DFT results

1. cubic wolfram (Im-3m, #229), Ag impurity on the (110) surface, unreconstructed vicinal (5 4 -1) surface, steps along [1-11], terrace width 11.6 Å, one Ag atom per 8.2 Å of step length: r²SCAN+rVV10 on rescaled PBEsol geometries (remark: this method missed its lab check) energy gain on moving from the preferred terrace site to the preferred step site (positive if more stable at the step) 0.40 eV, change in step formation energy per unit length when Ag moves from a terrace site to a step site -48 meV/Å, log₁₀ of the step/terrace Boltzmann population ratio per site at 25 °C (lowest-energy site of each, dilute limit) 6.7, log₁₀ of the step/terrace Boltzmann population ratio per site at 200 °C (lowest-energy site of each, dilute limit) 4.2, log₁₀ of the step/terrace Boltzmann population ratio per site at 400 °C (lowest-energy site of each, dilute limit) 3.0
2. surface-hydroxylated m-HfO₂(001) (7.6 OH_br/nm²), Hf atom (bonded to 3 N and 2 C, and to 2 O of the surface) of intact adsorbed HfCp(NMe2)3, coverage 0.95 × 10¹⁴ cm⁻²: PBEsol ΔSCF on r²SCAN+rVV10 geometries (remark: not checked against measurements; partly dissociated, with a bond stretched by over 18%; at best metastable, as a reacted form is lower; less sure for a transition metal in a compound) Hf 4f7/2 XPS chemical shift relative to hafnium bonded to 3 N and 5 C in gaseous cyclopentadienyl tris(dimethylamino)hafnium 0.19 eV
3. LaF₃ surface with (0001) orientation, ligand transfer F* + HI → I* + HF, which hands I to a top La atom (originally bonded to 9 F), 1.33 nm² surface cell: r²SCAN+rVV10 (remark: other bonds change too; the saddle may be that of another motion) difference in zero-point energy between the transition state and the adsorbed state (TS minus adsorbed) 0.04 eV, zero-point correction to the apparent activation barrier, measured from the separated reactants 0.08 eV
4. amorphous InGaZnO₄ surface at a coverage of 6.9 OH per nm², N atom (in C12H29N3Ta; bonded to 2 C and Ta) of the adsorbed product of the step O-H* + Ta(NtBu)(NEt2)3 → O-Ta(NtBu)(NEt2)2* + HNEt2, coverage 0.86 × 10¹⁴ cm⁻²: r²SCAN+rVV10 (remark: one small patch, and a learned potential made the glass; the surface is metastable, as it has a lower form; the product may have lower forms) bond length d(N-C) 1.46 Å, bond length d(N-Ta) 2.00 Å, z coordinate relative to the highest non-hydrogen atom of the slab without adsorbate 1.8 Å